Computed values

niobium tin carbide [C2/m, #12]; DFT-r2SCAN; absorption of a small sphere in water (400 to 700 nm): 13 μm²/μm³; absorption of a small sphere in water (700 to 1350 nm): 5.9 μm²/μm³
Ca2Pd3ZnAs4 [P-4m2]; DFT-r2SCAN; absorption of a small sphere in water (400 to 700 nm): 22 μm²/μm³; absorption of a small sphere in water (700 to 1350 nm): 8.2 μm²/μm³
EuMo2Ge2N [P4/mmm, #123]; DFT-r2SCAN; absorption of a small sphere in water (400 to 700 nm): 12 μm²/μm³; absorption of a small sphere in water (700 to 1350 nm): 5.6 μm²/μm³
Tl2GeAs2Te6 [P-3, #147]; r2SCAN+rVV10; absorption of a small sphere in water (400 to 700 nm): 8.0 μm²/μm³; absorption of a small sphere in water (700 to 1350 nm): 3.2 μm²/μm³
Pt8Zn2Si [C2/m]; DFT-r2SCAN; absorption of a small sphere in water (400 to 700 nm): 16 μm²/μm³; absorption of a small sphere in water (700 to 1350 nm): 4.0 μm²/μm³
V4MnRu5 [P4/mmm, #123]; DFT-r2SCAN; absorption of a small sphere in water (400 to 700 nm): 6.7 μm²/μm³; absorption of a small sphere in water (700 to 1350 nm): 2.9 μm²/μm³
Pd6Cu5Al [Cmmm, #65]; DFT-r2SCAN; absorption of a small sphere in water (400 to 700 nm): 20 μm²/μm³; absorption of a small sphere in water (700 to 1350 nm): 4.5 μm²/μm³
Hf2Zn3Al [Pmm2, #25]; DFT-r2SCAN; absorption of a small sphere in water (400 to 700 nm): 15 μm²/μm³; absorption of a small sphere in water (700 to 1350 nm): 5.6 μm²/μm³
BaSrCa2Pd [P4/mmm, #123]; DFT-r2SCAN; absorption of a small sphere in water (400 to 700 nm): 50 μm²/μm³; absorption of a small sphere in water (700 to 1350 nm): 7.4 μm²/μm³
Zr3Zn2Ga4 [C2/m]; DFT-r2SCAN; absorption of a small sphere in water (400 to 700 nm): 12 μm²/μm³; absorption of a small sphere in water (700 to 1350 nm): 5.2 μm²/μm³
Y3Mg3Au2Al [P-62m]; DFT-r2SCAN; absorption of a small sphere in water (400 to 700 nm): 21 μm²/μm³; absorption of a small sphere in water (700 to 1350 nm): 4.8 μm²/μm³
La3Ir3Ga [Cmcm]; DFT-r2SCAN; absorption of a small sphere in water (400 to 700 nm): 14 μm²/μm³; absorption of a small sphere in water (700 to 1350 nm): 5.2 μm²/μm³
CaLa2ScTe4 [P2/m]; r2SCAN+rVV10; absorption of a small sphere in water (400 to 700 nm): 10 μm²/μm³; absorption of a small sphere in water (700 to 1350 nm): 25 μm²/μm³
Sc6GeS4 [Cmcm]; DFT-r2SCAN; absorption of a small sphere in water (400 to 700 nm): 30 μm²/μm³; absorption of a small sphere in water (700 to 1350 nm): 7.8 μm²/μm³
SrCuSn4 [P21/m]; DFT-r2SCAN; absorption of a small sphere in water (400 to 700 nm): 12 μm²/μm³; absorption of a small sphere in water (700 to 1350 nm): 3.3 μm²/μm³
Sr2FeSnO6 [P4/mmm, #123]; r2SCAN+U; absorption of a small sphere in water (400 to 700 nm): 10 μm²/μm³; absorption of a small sphere in water (700 to 1350 nm): 9.4 μm²/μm³
L21 Co2NbGa; DFT-r2SCAN; absorption of a small sphere in water (400 to 700 nm): 5.2 μm²/μm³; absorption of a small sphere in water (700 to 1350 nm): 2.4 μm²/μm³
Ti2Cu3 [P4/nmm, #129]; DFT-r2SCAN; absorption of a small sphere in water (400 to 700 nm): 14 μm²/μm³; absorption of a small sphere in water (700 to 1350 nm): 4.1 μm²/μm³
La4RhIrAu2 [P2/m, #10]; DFT-r2SCAN; absorption of a small sphere in water (400 to 700 nm): 18 μm²/μm³; absorption of a small sphere in water (700 to 1350 nm): 5.2 μm²/μm³
MgZrRhZn [F-43m, #216]; DFT-r2SCAN; absorption of a small sphere in water (400 to 700 nm): 13 μm²/μm³; absorption of a small sphere in water (700 to 1350 nm): 7.7 μm²/μm³
erbium trialuminide [R-3m, #166]; DFT-r2SCAN; absorption of a small sphere in water (400 to 700 nm): 10 μm²/μm³; absorption of a small sphere in water (700 to 1350 nm): 4.0 μm²/μm³
Pd5Au4Al4 [I4/m, #87]; DFT-r2SCAN; absorption of a small sphere in water (400 to 700 nm): 21 μm²/μm³; absorption of a small sphere in water (700 to 1350 nm): 4.4 μm²/μm³
LaPdAlSi2 [I-4m2, #119]; DFT-r2SCAN; absorption of a small sphere in water (400 to 700 nm): 12 μm²/μm³; absorption of a small sphere in water (700 to 1350 nm): 5.5 μm²/μm³
Ca2Pd5P2 [P4/mmm, #123]; DFT-r2SCAN; absorption of a small sphere in water (400 to 700 nm): 20 μm²/μm³; absorption of a small sphere in water (700 to 1350 nm): 3.9 μm²/μm³
ScPd8Sb2 [C2/m, #12]; DFT-r2SCAN; absorption of a small sphere in water (400 to 700 nm): 15 μm²/μm³; absorption of a small sphere in water (700 to 1350 nm): 5.3 μm²/μm³
Y4InGe3 [Pmm2]; DFT-r2SCAN; absorption of a small sphere in water (400 to 700 nm): 13 μm²/μm³; absorption of a small sphere in water (700 to 1350 nm): 8.2 μm²/μm³
RhZnGe [P4/nmm]; DFT-r2SCAN; absorption of a small sphere in water (400 to 700 nm): 16 μm²/μm³; absorption of a small sphere in water (700 to 1350 nm): 7.0 μm²/μm³
CaPt2ZnGa [I-4m2, #119]; DFT-r2SCAN; absorption of a small sphere in water (400 to 700 nm): 21 μm²/μm³; absorption of a small sphere in water (700 to 1350 nm): 6.1 μm²/μm³
Mg4Bi [I4/m, #87]; DFT-r2SCAN; absorption of a small sphere in water (400 to 700 nm): 9.3 μm²/μm³; absorption of a small sphere in water (700 to 1350 nm): 2.5 μm²/μm³
Si2Te [Cmcm]; r2SCAN+rVV10; absorption of a small sphere in water (400 to 700 nm): 3.2 μm²/μm³; absorption of a small sphere in water (700 to 1350 nm): 1.2 μm²/μm³
CaRh2Ge2 [P4/nmm, #129]; DFT-r2SCAN; absorption of a small sphere in water (400 to 700 nm): 25 μm²/μm³; absorption of a small sphere in water (700 to 1350 nm): 5.1 μm²/μm³
ScHf2ZnN [P4/mmm, #123]; DFT-r2SCAN; absorption of a small sphere in water (400 to 700 nm): 11 μm²/μm³; absorption of a small sphere in water (700 to 1350 nm): 3.8 μm²/μm³